Computed values

AuAgF6 [P312], substitutional Cl impurity at the F site, 1 in 18 by RS-DDH => computed width of the largest electronic gap close to EF 2.690 eV, computed energy of the lowest unoccupied state relative to the highest occupied state 2.690 eV